DFT results

We ran HSEsol on MgAs2 [#98] and found that its calculated band gap is 1.42 eV.